| compound | symmetry | method | formation energy per atom [eV per atom] |
|---|---|---|---|
| Ca2Cu | C2/m | DFT (r2SCAN) | -0.08 |
| CsFeAlH6 | P312 | DFT (r2SCAN) | -0.22 |
| Pt2CdZn | P4/mmm | DFT (r2SCAN) | -0.53 |
| CaGeTe2 | P4/mmm | r2SCAN+rVV10 | -0.92 |
| CaPd6In | P-6m2 | DFT (r2SCAN) | -0.48 |
| CuAsO4 | C2/c | DFT (r2SCAN) | -0.96 |
| RaLaCuO2(BO3) | P4bm | r2SCAN+U | -2.76 |
| Mn2Pt5Ga | Pbam | DFT (r2SCAN) | -0.66 |